Calculated properties

HSE06 ΔSCF run on Ge(001)–GeO2 interface, Ge atom (bonded to 4 O at 1.74 to 1.76 Å; 5.4 Å into the amorphous GeO2 from the interface) in a stack (remark: atoms' shifts narrowly missed their lab check; one small model of the interface; includes this model's interface dipole) finished: EB − ⟨EB⟩ for Ge 2p (average taken inside the Ge layer) = 2.34 eV